[PBEsol ΔSCF on r2SCAN+rVV10 geometries] bare TiN(100), surface Ti atom (bonded to 5 N, and to N of the adsorbate; level with the adsorbate-free surface's top heavy atom; one of 3 alike) beside intact adsorbed HfCp(NMe2)3, coverage 0.86 per nm² (remark: its lab check passed, but had no case like this; its calibration, in a metal, may not carry over): core-level Ti 2p3/2 binding energy (from the Fermi level, calibrated to one measured line) = 454.89 eV
[PBEsol ΔSCF on r2SCAN+rVV10 geometries] bare C54-TiSi2(001), surface Ti atom (bonded to H and 8 Si; level with the adsorbate-free surface's top heavy atom) beside intact adsorbed SiHMe3, coverage 0.64 per nm² (remark: its lab check passed, but had no case like this; the thin slab distorts; the surface is metastable, as it has a lower form; its calibration, in a metal, may not carry over; at best metastable, as a reacted form is lower): core-level Ti 2p3/2 binding energy (from the Fermi level, calibrated to one measured line) = 453.76 eV